## BaTiV2O8 in P-3m1, (0001) surface, ending in half a plane of Ba over O
r²SCAN results
outer atoms move out from slab middle (Ba): -0.29 Å

## cubic GeTe in Fm-3m, (111) surface, ending in half a plane of Ge over Te, from the bulk band edges
r²SCAN+rVV10 results
ionization energy: 4.40 eV

## α-Al2O3 in R-3c, Hf on Al's site next to Zr on Al's site
HSE results
remark: some electrons of Hf_Al–Zr_Al(-3) may be the host's own; some electrons of Hf_Al(-2) may be the host's own
binding energy (positive if they attract) (Hf_Al(-2) + Zr_Al(-1) → Hf_Al–Zr_Al(-3)): 1.81 eV

## OsMg<sub>2</sub>BaH<sub>8</sub> in P4<sub>2</sub>/mmc, (001) facet, outermost layer half a plane of BaH<sub>2</sub>, subsurface H
r²SCAN results
tensile surface stress averaged over directions: 0.8 N/m